Simulation summary

Cu2 Ni1 Ti1, (001)-oriented film, ~10 Å thick ({001} of the parent tetragonal lattice) by DFT (r2SCAN) => density of states within about 0.2 eV of the Fermi level 0.681 states/eV per atom